Calculated properties

With r2SCAN+rVV10, we obtain for TaNbGe2As6 [C2/m] a magnetic moment per atom of 0.00 μ_B/atom.
Calculations on MnAlO3 [Pnma] with HSE06 yield a computed direct gap E_g^dir of 3.42 eV, a mass per unit volume of 4.46 g cm⁻³ and an energy above the convex hull of competing phases of 40 meV atom⁻¹.
Calculations on (AsF3)(BF3) [P1] with r2SCAN+rVV10 yield a V/N of 13.8 Å^3/atom.
With r2SCAN, we obtain for RaSnWO6 [Cmcm] a computed band gap of 3.38 eV.